First-principles data

Crystal & Space group & System & Functional & Remark & Result \\
\hline
ordered AlP0.6Sb0.4 & Imm2 & (100) facet, film 6.1 angstroms in thickness & HSE06 & - & average nearest-neighbor distance 2.407 angstrom; distance between the top and bottom atomic planes of the slab 4.770 angstrom; shortest interatomic distance 2.321 angstrom \\
Zn2SrF6 & C2/m & (010) facet, film 6.0 angstroms in thickness & HSE06 & - & average nearest-neighbor distance 2.010 angstrom; distance between the top and bottom atomic planes of the slab 4.903 angstrom; shortest interatomic distance 1.854 angstrom \\
CrU2N3 & Immm & (010) facet, film 5.5 angstroms in thickness & PBEsol & doubtful & average nearest-neighbor distance 2.116 angstrom; distance between the top and bottom atomic planes of the slab 4.141 angstrom; shortest interatomic distance 1.925 angstrom \\
La2ScGe2 & - & (100) film, about 8 Å thick (on the ordered crystal's own axes), with Ce for the outermost La & PBEsol & - & average nearest-neighbor distance 2.830 angstrom; height difference Δz between the highest and lowest atoms 6.120 angstrom; substituent–host NN distance in the slab 3.012 angstrom \\
Zr2Ru3PdSi3 & Amm2 & (010) surface, 10.9 Å film & r²SCAN & - & average nearest-neighbor distance 2.484 angstrom; distance between the top and bottom atomic planes of the slab 9.489 angstrom; shortest interatomic distance 2.346 angstrom \\
MoNCl3 & P-1 & sheet, 2 layers & r2SCAN+rVV10 & - & average nearest-neighbor distance 2.052 angstrom; height difference Δz between the highest and lowest atoms 12.74 angstrom; mean interlayer distance 6.724 angstrom \\
ZnTe & Pmmn & (100) surface, 8.6 Å film & r²SCAN & - & average nearest-neighbor distance 2.604 angstrom; distance between the top and bottom atomic planes of the slab 6.931 angstrom; shortest interatomic distance 2.586 angstrom \\
LiRbGeF6 & P312 & (11-20) facet, film 10.4 angstroms in thickness & r²SCAN & - & average nearest-neighbor distance 1.874 angstrom; distance between the top and bottom atomic planes of the slab 10.20 angstrom; shortest interatomic distance 1.681 angstrom \\
In3PdSc4 & P4/mmm & (110) facet, film 4.6 angstroms in thickness & r²SCAN & - & average nearest-neighbor distance 2.908 angstrom; distance between the top and bottom atomic planes of the slab 2.419 angstrom; shortest interatomic distance 2.623 angstrom \\
HfZrSi2 & P4/mmm & (110) surface, 13.3 Å film & r²SCAN & - & average nearest-neighbor distance 2.653 angstrom; distance between the top and bottom atomic planes of the slab 11.12 angstrom; shortest interatomic distance 2.591 angstrom \\
CuAu5 & - & (100) surface slab, ca. 10 Å thick, outermost gold exchanged for zinc & PBEsol & - & average nearest-neighbor distance 2.605 angstrom; height difference Δz between the highest and lowest atoms 8.066 angstrom; substituent–host NN distance in the slab 2.589 angstrom \\
Cu2I3 & Cc & (010) surface, 18.4 Å film & r²SCAN & - & average nearest-neighbor distance 2.536 angstrom; distance between the top and bottom atomic planes of the slab 16.97 angstrom; shortest interatomic distance 2.474 angstrom \\
VHf3S4Se4 & Pm & free-standing 2D crystal, 2 layers thick & r2SCAN+D3(BJ) & - & average nearest-neighbor distance 2.522 angstrom; height difference Δz between the highest and lowest atoms 9.186 angstrom; mean interlayer distance 6.022 angstrom \\
PdCs2Te2 & Immm & (100) facet, film 4.1 angstroms in thickness & r²SCAN & - & average nearest-neighbor distance 3.001 angstrom; distance between the top and bottom atomic planes of the slab 2.901 angstrom; shortest interatomic distance 2.473 angstrom \\
Tl5ScS4 & C2/m & free-standing 2D crystal, 2 layers thick & r2SCAN+rVV10 & - & average nearest-neighbor distance 2.749 angstrom; height difference Δz between the highest and lowest atoms 14.97 angstrom; mean interlayer distance 8.550 angstrom \\
W5Mo4 & - & (100) film, about 9 Å thick, with Ru for the outermost W & PBEsol & - & average nearest-neighbor distance 2.590 angstrom; height difference Δz between the highest and lowest atoms 7.462 angstrom; substituent–host NN distance in the slab 2.504 angstrom \\
PdHf4 & I4/mmm & (110) facet, film 6.8 angstroms in thickness & r²SCAN & - & average nearest-neighbor distance 2.862 angstrom; distance between the top and bottom atomic planes of the slab 4.383 angstrom; shortest interatomic distance 2.759 angstrom \\
GaPdLa & P-62m & (10-10) facet, film 18.6 angstroms in thickness & r²SCAN & - & average nearest-neighbor distance 2.804 angstrom; distance between the top and bottom atomic planes of the slab 17.57 angstrom; shortest interatomic distance 2.648 angstrom \\
AlCu8 & I4/mmm & (110) facet, film 10.8 angstroms in thickness & r²SCAN & - & average nearest-neighbor distance 2.507 angstrom; distance between the top and bottom atomic planes of the slab 8.909 angstrom; shortest interatomic distance 2.487 angstrom \\
GaTi4GeN2 & P-6m2 & (11-20) facet, film 6.0 angstroms in thickness & r²SCAN & - & average nearest-neighbor distance 2.154 angstrom; distance between the top and bottom atomic planes of the slab 5.028 angstrom; shortest interatomic distance 1.928 angstrom \\
Cu2Ag7 & P-3m1 & (10-11) facet, film 9.7 angstroms in thickness & r²SCAN & - & average nearest-neighbor distance 2.693 angstrom; distance between the top and bottom atomic planes of the slab 9.654 angstrom; shortest interatomic distance 2.398 angstrom \\
IrSi & P2_1/c & (100) facet, film 4.2 angstroms in thickness & r²SCAN & - & average nearest-neighbor distance 2.358 angstrom; distance between the top and bottom atomic planes of the slab 2.289 angstrom; shortest interatomic distance 2.358 angstrom \\
Ti2TaMn3 & P4/mmm & (110) surface, 6.3 Å film & r²SCAN & doubtful & average nearest-neighbor distance 2.584 angstrom; distance between the top and bottom atomic planes of the slab 4.581 angstrom; shortest interatomic distance 2.568 angstrom \\
ordered TiIn0.8Al0.2 & P4/mmm & (110) facet, film 8.3 angstroms in thickness & r²SCAN & - & average nearest-neighbor distance 2.866 angstrom; distance between the top and bottom atomic planes of the slab 6.678 angstrom; shortest interatomic distance 2.725 angstrom \\